Computed values

When monoclinic Li2RuTaO6 (space group Pc) is calculated with r²SCAN, the crystallographic density D_x is 6.45 g/cm3, the energy above the lowest-energy combination of other phases is 21 meV atom⁻¹ and the atomisation energy per atom is 5.64 eV/atom.

We ran r2SCANh on SrCa2LaMnFeNb2O12 (space group Cc) and found that its theoretical band-gap energy is 1.70 eV.